Computed values

Within r²SCAN, a Zn atom (bonded to 4 O; 3.82 Å from the defect) at an O vacancy (charge 0; the missing O was bonded to 1 In and 2 Zn; nearest metals Zn at 1.9 Å, In at 1.9 Å, Zn at 2.3 Å, Ga at 2.8 Å and Ga at 3.0 Å) in a-InGaZnO₄ (remark: such values missed their lab check; a learned potential made the glass) is found to have a ⁶⁷Zn C_Q of 21.6 MHz and an asymmetry parameter of the nuclear quadrupole interaction of 0.83.